{"compound": "rhombohedral Al3 As3 In2 P2", "space_group": "R3m, #160", "system": "at 4.5 GPa", "method": "PBEsol", "remark": "without LO-TO splitting", "top zone-centre optical mode [cm^-1]": 470}
{"compound": "AgCuZnAl", "space_group": "P4mm", "method": "PBEsol", "remark": "without LO-TO splitting", "top zone-centre optical mode [cm^-1]": 276}
{"compound": "SnGe3C2", "space_group": "Cm", "system": "at 8 GPa", "method": "PBEsol", "remark": "without LO-TO splitting", "top zone-centre optical mode [cm^-1]": 1064}
{"compound": "TlNaCdSnS4", "space_group": "I-4", "method": "vdW-DF-cx", "remark": "doubtful: it relaxed to a cell whose proportions differ from the given one's by over 8%; without LO-TO splitting", "top zone-centre optical mode [cm^-1]": 340}
{"compound": "CaGa2O4", "space_group": "Fd-3m", "method": "GFN1-xTB (tight binding)", "remark": "without LO-TO splitting", "top zone-centre optical mode [cm^-1]": 566}
{"compound": "tetragonal Ga2 N4 Sn1 Zn1", "space_group": "I-4, #82", "method": "PET-OMAD-S (machine-learned potential)", "remark": "without LO-TO splitting", "top zone-centre optical mode [cm^-1]": 641}
{"compound": "hexagonal Al1 N1 Ti2", "space_group": "P63/mmc, #194", "system": "+1% biaxial strain in the (0001) plane", "method": "PBEsol", "remark": "without LO-TO splitting", "top zone-centre optical mode [cm^-1]": 604}
{"compound": "cubic Pt1 Si2", "space_group": "Fm-3m, #225", "method": "r2SCAN", "remark": "without LO-TO splitting", "top zone-centre optical mode [cm^-1]": 302}
{"compound": "rhombohedral Cd1 In2 O6 Si1", "space_group": "R-3, #148", "method": "PET-MAD-S 1.6 (machine-learned potential)", "remark": "without LO-TO splitting", "top zone-centre optical mode [cm^-1]": 743}
{"compound": "tetragonal Ba1 In1 Zn3", "space_group": "I4mm, #107", "method": "SevenNet-l3i5 (machine-learned potential)", "remark": "without LO-TO splitting", "top zone-centre optical mode [cm^-1]": 130}
{"compound": "ZrPtPd2", "space_group": "P4/mmm", "method": "PBEsol", "remark": "without LO-TO splitting", "top zone-centre optical mode [cm^-1]": 198}
{"compound": "monoclinic NiTi", "system": "+1% uniaxial strain along [100]", "method": "r2SCAN", "remark": "without LO-TO splitting", "top zone-centre optical mode [cm^-1]": 258}